CsBiO2 [C2/c] / r2SCAN + SOC / valence-band spin splitting Δ<sub>v</sub> 0.00 meV / linear-in-k valence-band spin-splitting parameter 0.00 eV Å / CB spin splitting 0.00 meV / CB spin-splitting coefficient α 0.00 eV Å
Cs<sub>2</sub>RbPbBr<sub>5</sub> [Immm] / r2SCAN + SOC / valence-band spin splitting Δ<sub>v</sub> 0.00 meV / linear-in-k valence-band spin-splitting parameter 0.00 eV Å / CB spin splitting 0.00 meV / CB spin-splitting coefficient α 0.00 eV Å
K<sub>2</sub>Be<sub>3</sub>Se<sub>4</sub> [P2/c] / r2SCAN + SOC / valence-band spin splitting Δ<sub>v</sub> 0.00 meV / linear-in-k valence-band spin-splitting parameter 0.00 eV Å / CB spin splitting 0.00 meV / CB spin-splitting coefficient α 0.00 eV Å
FrNaCl<sub>2</sub> [P4/nmm] / r2SCAN + SOC / valence-band spin splitting Δ<sub>v</sub> 0.00 meV / linear-in-k valence-band spin-splitting parameter 0.00 eV Å / CB spin splitting 0.00 meV / CB spin-splitting coefficient α 0.00 eV Å
Cs<sub>3</sub>Cd<sub>2</sub>InBr<sub>8</sub> [P-3m1] / r2SCAN + SOC / valence-band spin splitting Δ<sub>v</sub> 0.00 meV / linear-in-k valence-band spin-splitting parameter 0.00 eV Å / CB spin splitting 0.00 meV / CB spin-splitting coefficient α 0.00 eV Å
C4H6N2O4S [P-1] / r2SCAN + SOC / valence-band spin splitting Δ<sub>v</sub> 0.00 meV / linear-in-k valence-band spin-splitting parameter 0.00 eV Å / CB spin splitting 0.00 meV / CB spin-splitting coefficient α 0.00 eV Å
NaCl-type lithium hydride / r2SCAN + SOC / valence-band spin splitting Δ<sub>v</sub> 0.00 meV / linear-in-k valence-band spin-splitting parameter 0.00 eV Å / CB spin splitting 0.00 meV / CB spin-splitting coefficient α 0.00 eV Å
ZnTa2(P2O7)3 [P21/c] / r2SCAN + SOC / valence-band spin splitting Δ<sub>v</sub> 0.00 meV / linear-in-k valence-band spin-splitting parameter 0.00 eV Å / CB spin splitting 0.00 meV / CB spin-splitting coefficient α 0.00 eV Å